Computed values

## cerium rhodium silicide CeRh6Si4 (P-6m2, No. 187)
DFT (r2SCAN) results
remark: the magnetic order is undecided
magnetic moment: 0.00 μB/atom

## CsS2TeTl (Cmc21, No. 36)
r2SCAN+rVV10 results
magnetic moment: 0.00 μB/atom

## ytterbium bromide YbBr2 (Pnnm, No. 58)
r2SCAN+rVV10 results
magnetic moment: 0.00 μB/atom

## Ca3Au intermetallic (Pnma, No. 62)
DFT (r2SCAN) results
magnetic moment: 0.00 μB/atom

## CaSnGe4Te6 (Cm)
rev-vdW-DF2 results
magnetic moment: 0.00 μB/atom

## Ta6PtSn intermetallic (Pm-3, No. 200)
DFT (r2SCAN) results
remark: the magnetic order is undecided
magnetic moment: 0.09 μB/atom

## zirconium chloride ZrCl3 (P63/mcm, No. 193)
DFT (PBE) results
magnetic moment: 0.03 μB/atom

## InTi2Si2N5 (R-3m)
r2SCAN+rVV10 results
magnetic moment: 0.00 μB/atom